Computed values

Compound & System & Functional & Remark & Adsorption energy difference from the bare surface (positive if weaker) [eV] \\
\hline
Rh(acac)(cod) adsorbed on Rh(211) precovered with 11.2 B per nm² & 1.78 nm² cell, acac: acetylacetonate, cod: 1,5-cyclooctadiene & optB88-vdW//rev-vdW-DF2 & the same calculation in rev-vdW-DF2 missed its lab check on clean surfaces; the surface itself rearranges; the clean surface was searched harder than the layer; it binds differently on the clean surface & 0.35 \\
CH$_2$ adsorbed on (111)-oriented iridium after prior adsorption of 1.9 C₅H₅ groups per nm² & A = 1.61 nm² & RPBE//rev-vdW-DF2 & the same calculation in rev-vdW-DF2 missed its lab check on clean surfaces; an adsorbed state may be short-lived; the layer has a lower arrangement that the search missed; the clean surface's cell may differ in width & 0.17 \\
NH$_2$ on acac-precovered Mo(110) (1.7 acac/nm²) & 1.75 nm² cell, acac: acetylacetonate & rev-vdW-DF2 & this method missed its lab check on clean surfaces; the search may have missed a lower arrangement of the layer; the clean surface's cell may differ in width & 0.02 \\
Si$_2$Cl$_6$ adsorbed on the Si-terminated Mo$_3$Si(110) surface pre-covered by 14.8 O nm⁻² & A = 1.35 nm² & r2SCAN+rVV10//rev-vdW-DF2 & the same calculation in rev-vdW-DF2 missed its lab check on clean surfaces; the surface itself rearranges; the layer rearranges into a lower form than its reference; the layer has a lower arrangement that the search missed; it binds differently on the clean surface & 0.25 \\
TaBr$_5$ on Al-terminated Al$_3$Ta(110) with 5.0 preadsorbed C$_2$H$_5$ per nm² & A = 1.4 nm² & optB88-vdW//rev-vdW-DF2 & the same calculation in rev-vdW-DF2 missed its lab check on clean surfaces; it binds differently on the clean surface & 1.64 \\
atomic I adsorbed on Ni/Si-terminated NiSi(111) precovered with 1.3 iPr-amd per nm² & 1.54 nm² cell, iPr-amd: N,N'-diisopropylacetamidinate & r2SCAN+rVV10//rev-vdW-DF2 & the same calculation in rev-vdW-DF2 missed its lab check on clean surfaces; the layer rearranges into a higher form than its reference, and a lower one may exist; the clean surface's cell may differ in width & 0.17 \\
SiH$_2$I$_2$ adsorbate on CoSi$_2$(111) (Si termination) precovered with diisopropylacetamidinate at 1.3 nm⁻² & 1.49 nm² cell, iPr-amd: N,N'-diisopropylacetamidinate & RPBE//rev-vdW-DF2 & the same calculation in rev-vdW-DF2 missed its lab check on clean surfaces; the clean surface's cell may differ in width & 0.15 \\
AlCl3 on Al-terminated θ-CuAl2(001) at a dmap precoverage of 2.2 per nm² & 1.83 nm² cell, dmap: 1-dimethylamino-2-propoxide & r2SCAN+rVV10//rev-vdW-DF2 & the same calculation in rev-vdW-DF2 missed its lab check on clean surfaces; the surface itself rearranges; the layer rearranges into a higher form than its reference, and a lower one may exist; the clean surface's cell may differ in width & -0.40 \\
C2H5 adsorbed on Ru(0001) precovered with 1.3 dmbd per nm² & 1.59 nm² cell, dmbd: 2,3-dimethylbutadiene & rev-vdW-DF2 & this method missed its lab check on clean surfaces; the clean surface's cell may differ in width & 0.17 \\
MoO$_2$Cl$_2$/CH$_3$-covered tetragonal MoSi$_2$(112) (Si-terminated, 6.5 CH$_3$/nm²) & A = 1.24 nm² & r2SCAN+rVV10//rev-vdW-DF2 & the same calculation in rev-vdW-DF2 missed its lab check on clean surfaces; the surface itself rearranges; the layer rearranges into a higher form than its reference, and a lower one may exist; it may split as it lands; an adsorbed state may be short-lived; the layer has a lower arrangement that the search missed; may include a further rebuilding of the surface & 0.24 \\
NbI5 adsorbed on Si-terminated NbSi2(10-12) precovered with 3.3 N(CH3)2 per nm² & 1.53 nm² cell & RPBE//rev-vdW-DF2 & the same calculation in rev-vdW-DF2 missed its lab check on clean surfaces; an adsorbed state may be short-lived; it may split as it lands; the search may have missed a lower arrangement of the layer & 2.35 \\
SiH$_3$N(CH$_3$)$_2$ on Si-precovered (13.4 nm⁻²) Ni-terminated δ-Ni$_2$Si(100), b<a<c & A = 1.05 nm² & rev-vdW-DF2 & this method missed its lab check on clean surfaces; the surface itself rearranges; an adsorbed state may be short-lived; it may split as it lands; the clean surface was searched harder than the layer; it binds differently on the clean surface & 1.26 \\
AlH(CH$_3$)/RhAl(110) adsorption system (Al/Rh-terminated, 7.9 CH$_3$/nm² preadsorbed) & A = 1.01 nm² & r2SCAN+rVV10//rev-vdW-DF2 & the same calculation in rev-vdW-DF2 missed its lab check on clean surfaces; the surface itself rearranges; the layer rearranges into a higher form than its reference, and a lower one may exist; a bond is so stretched that an adsorbate may be little more than its pieces & 1.23 \\
Si$_2$H$_6$(ads) on C54-TiSi$_2$(111) (Si-term., 5.9 I/nm² preadsorbed) & A = 1.36 nm² & optB88-vdW//rev-vdW-DF2 & the same calculation in rev-vdW-DF2 missed its lab check on clean surfaces; an adsorbed state may be short-lived; the layer has a lower arrangement that the search missed; it binds differently on the clean surface & 0.01 \\
ScCl3 adsorbed on Al/Sc-terminated Al3Sc(111) precovered with 5.2 C2H5 per nm² & 1.16 nm² cell & RPBE//rev-vdW-DF2 & the same calculation in rev-vdW-DF2 missed its lab check on clean surfaces; it binds differently on the clean surface & 1.67 \\
Al(C2H5)3 adsorbed on Al-terminated γ-TiAl(110) precovered with 2.9 CH3CH(CH3)O per nm² & A = 1.37 nm² & optB88-vdW//rev-vdW-DF2 & the same calculation in rev-vdW-DF2 missed its lab check on clean surfaces; it may split as it lands; an adsorbed state may be short-lived; it binds differently on the clean surface & -0.13 \\
SiHI2 adsorbed on Si-terminated tetragonal WSi2(112) precovered with 5.6 I per nm² & 1.24 nm² cell & optB88-vdW//rev-vdW-DF2 & the same calculation in rev-vdW-DF2 missed its lab check on clean surfaces; the surface itself rearranges; the layer rearranges into a higher form than its reference, and a lower one may exist; an adsorbed state may be short-lived; the layer has a lower arrangement that the search missed; may include a further rebuilding of the surface & 1.44 \\
SiH$_3$SiH$_2$SiH$_2$ adsorbed on the Co/Si-terminated (100) surface of CoSi at an acetylacetonate precoverage of 2.6 nm⁻² & 1.56 nm² cell, acac: acetylacetonate & rev-vdW-DF2 & this method missed its lab check on clean surfaces; an adsorbate has partly split; an adsorbed state may be short-lived; the clean surface was searched harder than the layer; the clean surface's cell may differ in width & 2.26 \\